Q: What does r2SCAN+rVV10 give for InCp adsorbed on α-cristobalite SiO2(101) with 4.9 single silanols per nm² (intact molecule, surface coverage 0.61 nm^-2)?
A: The net charge of the adsorbed species by Bader partitioning is 0.05 e and the adsorption-induced change in vacuum level, ΔE_vac is -0.36 eV.